Simulation summary

Formula  Symmetry  System  Functional  Remark  ΔE_sub [eV]
In6As5Sb  Pm  Si-for-As substitution (site 4 of 5), 1 in 10  DFT-PBE  doubtful: it includes the strain energy of another functional's geometry  1.45
InGaO3  R32  Zr-for-In substitution, 1 in 8  DFT-PBE  -  -4.20